DFT results

Calculations on a two-dimensional structure of monoclinic 1T'-tungsten telluride (N = 4 layers) with rVV10 yield a density of states within about 0.2 eV of the Fermi energy of 0.203 states/eV per atom.